Simulation summary

Ac9 Ba1 H1 N8 O1 (P4/mmm) / r²SCAN+rVV10 / density: 9.21 g/cm³ / energy above competing phases: 49 meV/atom / cohesive energy: 5.42 eV/atom / states at Fermi level: 0.15 per eV per atom
Cu1 In1 S4 Si1 (I-4) / r²SCAN+rVV10 / density: 3.87 g/cm³ / energy above competing phases: 11 meV/atom / cohesive energy: 4.10 eV/atom
Fe1 Mg1 O2 (P21/c) / r²SCAN+U / density: 4.77 g/cm³ / energy above competing phases: 14 meV/atom
Pt3 W1 (C2/m) / DFT-r2SCAN / density: 21.01 g/cm³ / energy above competing phases: 18 meV/atom / cohesive energy: 6.52 eV/atom / states at Fermi level: 0.62 per eV per atom